Simulation summary

DFT (PBEsol) predicts that tetragonal RuAg (P4/mmm) has a density of states within about 0.2 eV of the Fermi level of 1.379 states/eV per atom and a mean Fermi velocity of 3.734 10⁵ m/s. WC gives hexagonal Ta2MoCN2 (P-6m2) a density of states within about 0.2 eV of the Fermi level of 0.316 states/eV per atom. PBE+U predicts that rhombohedral CoCdO2 (R-3m) (constrained to the CoNiO2 lattice) has a density of states within about 0.2 eV of the Fermi level of 0.992 states/eV per atom, a mean Fermi velocity of 0.653 10⁵ m/s, a spin polarisation near the Fermi level of -99.87 % and a largest spin moment on one atom of 2.739 μB. DFT (PBEsol) gives AlB2-type yttrium diboride (+1% (0001) biaxial strain) a density of states within about 0.2 eV of the Fermi level of 0.325 states/eV per atom and a mean Fermi velocity of 6.023 10⁵ m/s. DFT (PBE) predicts that cubic ordered Zr0.5Ti0.5 (Pm-3m) (at 15 gigapascals) has a density of states within about 0.2 eV of the Fermi level of 1.687 states/eV per atom and a mean Fermi velocity of 3.710 10⁵ m/s. r2SCAN+SOC gives Zn3SiS (P3m1) a density of states within about 0.2 eV of the Fermi level of 0.145 states/eV per atom. DFT-LDA gives tetragonal ordered Sn0.5Ge0.5 (I-4m2) a density of states within about 0.2 eV of the Fermi level of 0.421 states/eV per atom and a mean Fermi velocity of 12.77 10⁵ m/s. DFT (PBE) gives tetragonal MgSnSTe (P4/mmm) (at 2 gigapascals) a density of states within about 0.2 eV of the Fermi level of 0.103 states/eV per atom. DFT (r2SCAN) gives body-centered cubic niobium a density of states within about 0.2 eV of the Fermi level of 1.449 states/eV per atom and a mean Fermi velocity of 5.845 10⁵ m/s. DFT (PBE) predicts that orthorhombic MnCo7 (Cmm2) has a density of states within about 0.2 eV of the Fermi level of 1.102 states/eV per atom and a largest spin moment on one atom of 2.700 μB. DFT (PBE) gives monoclinic Ti3Si3S2O2 (C2) (remark: doubtful) a density of states within about 0.2 eV of the Fermi level of 0.374 states/eV per atom. DFT (PBE) predicts that IrPdNi2Si4 (Pm) has a density of states within about 0.2 eV of the Fermi level of 0.258 states/eV per atom. DFT-LDA gives FeSe (P4/nmm) (-1% biaxial strain in the (001) plane) (remark: doubtful) a density of states within about 0.2 eV of the Fermi level of 0.773 states/eV per atom and a mean Fermi velocity of 2.493 10⁵ m/s. DFT-LDA gives FeSi-type chromium monosilicide (under uniaxial strain of +1.5% in the [111] direction) a density of states within about 0.2 eV of the Fermi level of 1.064 states/eV per atom. revPBE predicts that PdAu (R-3m) (+2.4% biaxial strain in the (10-10) plane) has a density of states within about 0.2 eV of the Fermi level of 0.628 states/eV per atom and a mean Fermi velocity of 5.226 10⁵ m/s. DFT (PBEsol) gives L12 scandium trialuminide (Pm-3m) a density of states within about 0.2 eV of the Fermi level of 0.342 states/eV per atom and a mean Fermi velocity of 6.959 10⁵ m/s. DFT (PBEsol) gives TiCrC2 (R-3m) a density of states within about 0.2 eV of the Fermi level of 0.479 states/eV per atom and a mean Fermi velocity of 2.858 10⁵ m/s. WC predicts that orthorhombic W2MoN3 (Amm2) has a density of states within about 0.2 eV of the Fermi level of 0.520 states/eV per atom. PBE+D3(BJ) predicts that NbS2 (P-3m1) has a density of states within about 0.2 eV of the Fermi level of 0.539 states/eV per atom, a mean Fermi velocity of 4.854 10⁵ m/s, a Drude plasma energy (mean over directions) of 4.579 eV, a Drude plasma energy (in the basal plane) of 5.215 eV, a Drude plasma energy (along c) of 2.918 eV and a resistivity times mean free path, ρλ (mean over directions) of 12.78 10⁻¹⁶ Ω m². DFT (PBEsol) predicts that CsCl-type NiMn (at 5 gigapascals) has a density of states within about 0.2 eV of the Fermi level of 0.780 states/eV per atom, a mean Fermi velocity of 3.512 10⁵ m/s, a spin polarisation near the Fermi level of -62.23 %, a largest spin moment on one atom of 3.385 μB, a Drude plasma energy (mean over directions) of 5.667 eV and a Drude plasma energy (in the basal plane) of 5.661 eV. DFT (PBEsol) gives a freestanding sheet of tin ditelluride (remark: doubtful) a density of states within about 0.2 eV of the Fermi level of 0.500 states/eV per atom. DFT (PBE) predicts that C49 zirconium disilicide (+2.4% (001) biaxial strain) has a density of states within about 0.2 eV of the Fermi level of 0.274 states/eV per atom, an energy relative to the unstrained cell of 14.41 meV/atom and a mean in-plane stress, positive in tension of 5.412 GPa. vdW-DF predicts that V2InC (P63/mmc) (+3% biaxial strain in the (0001) plane) has a density of states within about 0.2 eV of the Fermi level of 0.804 states/eV per atom. DFT (PBE) predicts that RuNiAl2 (P4/mmm) (+1.6% uniaxial strain along [001]) has a density of states within about 0.2 eV of the Fermi level of 0.363 states/eV per atom, a mean Fermi velocity of 5.198 10⁵ m/s, an energy relative to the unstrained cell of 2.490 meV/atom and a uniaxial stress, positive in tension of 3.778 GPa. DFT (r2SCAN) predicts that SnWSeTe3 (P3m1) (at 3 GPa) has a density of states within about 0.2 eV of the Fermi level of 0.388 states/eV per atom. DFT-LDA predicts that monoclinic ordered NiSi0.25Ge0.75 (Pm) has a density of states within about 0.2 eV of the Fermi level of 0.258 states/eV per atom. WC gives monoclinic Ru3Al4 (Cm) a density of states within about 0.2 eV of the Fermi level of 0.556 states/eV per atom. rVV10 predicts that hexagonal Hf3C2 (P63/mmc) (at 1.5 gigapascals) has a density of states within about 0.2 eV of the Fermi level of 0.276 states/eV per atom. DFT (PBEsol) gives hexagonal TaW4C5 (P-6m2) (+1.5% (0001) biaxial strain) a density of states within about 0.2 eV of the Fermi level of 0.268 states/eV per atom, an energy relative to the unstrained cell of 12.12 meV/atom and a mean in-plane stress, positive in tension of 12.06 GPa. DFT (PBE) gives orthorhombic barium monosilicide (Cmcm) a density of states within about 0.2 eV of the Fermi level of 0.326 states/eV per atom. MS2 gives orthorhombic ordered RuGe0.5Si0.5 (Pmn21) (constrained to the Ni2GeSi lattice) a density of states within about 0.2 eV of the Fermi level of 0.699 states/eV per atom. DFT (r2SCAN) predicts that ZrGa3 (I4/mmm) (on the lattice of TiGa3) has a density of states within about 0.2 eV of the Fermi level of 0.242 states/eV per atom and a mean Fermi velocity of 8.087 10⁵ m/s.